| Formula | Symmetry | System | Functional | Remark | Result |
|---|---|---|---|---|---|
| PbTl2GeTe2 | - | sheet, uniaxial strain ε_xx = +2.4%, x ∥ shortest lattice vector | DFT-PBEsol | - | strain energy 2.472 meV atom⁻¹; 2D uniaxial stress σ (positive in tension) 1.248 N/m |
| Ge3Si | P3m1 | -0.75% biaxial strain in the (0001) plane | Tersoff (force field) | - | strain energy 1.504 meV atom⁻¹; mean in-plane normal stress in the tension-positive convention -1.484 GPa |
| ordered W0.5Mo0.5O3 | Cmcm | -4.5% (001) biaxial strain | DFT (LDA) | - | strain energy 96.77 meV atom⁻¹; mean in-plane normal stress in the tension-positive convention -27.97 GPa |
| sodium chromite | C2/m | -4.5% (001) biaxial strain | MACE-MPA-0 (machine-learned potential) | doubtful | strain energy 48.58 meV atom⁻¹; mean in-plane normal stress in the tension-positive convention -17.50 GPa |
| 2H-WSSe | - | shear strain of +3% between the [1-100] and [11-20] directions | PET-MAD-S 1.6+D3(BJ) (machine-learned potential) | - | strain energy 4.760 meV atom⁻¹; shear stress τ 2.625 GPa |
| germanium phosphide | - | sheet, in-plane ε_xx = ε_yy = +1.5% | PET-OMAD-S (machine-learned potential) | - | strain energy 3.864 meV atom⁻¹; mean in-plane stress (σ_xx + σ_yy)/2 (negative in compression) 1.334 N/m |
| bronze-phase titanium dioxide | - | +2.4% equibiaxial strain in (001), other strain components zero | GFN1-xTB (tight binding) | - | strain energy 12.08 meV atom⁻¹; mean in-plane normal stress in the tension-positive convention 7.103 GPa |
| ordered Ca0.5Sr0.5TiO3 | P4mm | +3% (001) biaxial strain | rigid-ion Morse (force field) | doubtful | strain energy 16.93 meV atom⁻¹; mean in-plane normal stress in the tension-positive convention 7.325 GPa |
| YLuCl6 | C2 | uniaxial [100] strain of +1% | PBE+D3(BJ) | - | strain energy 0.190 meV atom⁻¹; uniaxial tensile stress (negative in compression) 0.207 GPa |
| ordered In0.5Ga1.5O3 | Cm | -1% (010) biaxial strain | GFN1-xTB (tight binding) | - | strain energy 1.714 meV atom⁻¹; mean in-plane normal stress in the tension-positive convention -2.345 GPa |
| zinc metastannate | R32 | -2.4% (0001) biaxial strain | DFT-PBE | doubtful | strain energy 13.94 meV atom⁻¹ |
| rocksalt strontium oxide | Fm-3m | uniaxial [001] strain of -2% | rigid-ion Morse (force field) | - | strain energy 3.809 meV atom⁻¹; uniaxial tensile stress (negative in compression) -3.729 GPa |
| Te6O11Br2 | Cmcm | shear strain of +3% between the [001] and [010] directions | MACE-MPA-0 (machine-learned potential) | - | strain energy 0.450 meV atom⁻¹; shear stress τ 0.272 GPa |
| CsReN2F2 | C2/c | +2% uniaxial strain along [100], other dimensions held | DFT-PBEsol | - | strain energy 0.869 meV atom⁻¹; uniaxial tensile stress (negative in compression) 1.065 GPa |
| Ta2WC3 | C2/m | +0.5% (001) biaxial strain | PET-OMAD-S (machine-learned potential) | - | strain energy 0.802 meV atom⁻¹; mean in-plane normal stress in the tension-positive convention 2.445 GPa |
| La4BiSb3 | Pm-3m | -0.75% uniaxial strain along [001] | SevenNet-0 (machine-learned potential) | - | strain energy 0.651 meV atom⁻¹; uniaxial tensile stress (negative in compression) -0.790 GPa |